| compound | case | theory | remark | shortest bond from adsorbate Ni to surface Ni [Å] | shortest bond from adsorbate C to surface Ni [Å] | longest Ni-C bond length within the adsorbate [Å] | longest C-C bond length within the adsorbate [Å] |
|---|---|---|---|---|---|---|---|
| Ni(CH₂CHCH₂)₂ adsorbed on (110)-oriented NiAl with Al/Ni termination after predeposition of 22.4 Ni atoms/nm² | simulation cell of 0.94 nm² in the surface plane | rev-vdW-DF2 | the surface itself rearranges; the layer rearranges into a higher form than its reference, and a lower one may exist; an adsorbed state may be short-lived | 2.38 | 1.95 | 2.23 | 1.45 |